Computed values

indium gallium oxide (amorphous, 1 In per 5 Ga), O atom (bonded to 2 Ga; to 3 Ga without the defect; 2.31 Å from the defect) at an O vacancy (charge +2; the missing O was bonded to 3 Ga; nearest metals Ga at 1.6 Å, Ga at 2.4 Å, Ga at 3.1 Å, In at 3.3 Å and Ga at 3.6 Å) by HSE06 on r2SCAN geometries (remark: such values missed their lab check; a learned potential made the glass; includes a lasting rearrangement of the glass; the sign means little, as η is near 1) => ¹⁷O QCC (C_Q) -5.81 MHz
the reaction Ir(EtCp)(cod)* → Ir(cod)* + (EtCp)* on Ir(211) precovered with 1.1 (EtCp) per nm², 1.82 nm² cell, cod: 1,5-cyclooctadiene by r2SCAN+rVV10//rev-vdW-DF2 (remark: the same calculation in rev-vdW-DF2 missed its lab check on clean surfaces' barriers; the barrier may be far too high, as the path may not begin at the reactant's lowest pose; the layer rearranges into a higher form than its reference, and a lower one may exist; the search may have missed a lower arrangement of the layer; the path may rise further; any barrier to entering the layer is left out; only an estimate, as no saddle converged) => transition-state energy relative to the gas-phase reactant -0.89 eV